Computed values

YPd2Si2 [I4/mmm], (100) surface, 10.2 Å film by HSE06 (remark: doubtful: it includes the strain energy of another functional's geometry) → surface energy σ 1.69 J/m^2
(100) orthorhombic HgBeS$_{2}$ surface [Pmn2$_{1}$, orthorhombic], film 7.4 angstroms in thickness by r2SCAN → surface energy σ 0.28 J/m^2